{"compound": "Rh4CuIn3", "space_group": "P4/mmm, #123", "method": "r²SCAN", "width of hyperbolic range [eV]": 0.00, "mean interband ε2 from 800 to 2500 nm": 26}
{"compound": "La2MgRh4Ga3", "space_group": "P-4m2, #115", "method": "r²SCAN", "permittivity at 633 nm (ε1)": 1.3, "permittivity at 633 nm (ε2)": 20}
{"compound": "YB", "space_group": "P4/mmm, #123", "method": "r²SCAN", "elastic constant (C11) [GPa]": 136, "elastic constant (C12) [GPa]": 42.6, "elastic constant (C13) [GPa]": 15.2, "elastic constant (C33) [GPa]": 241, "elastic constant (C44) [GPa]": 45.9, "elastic constant (C66) [GPa]": 52.7}
{"compound": "Co6OF11", "space_group": "Amm2, #38", "method": "HSE", "calculated band gap [eV]": 2.38}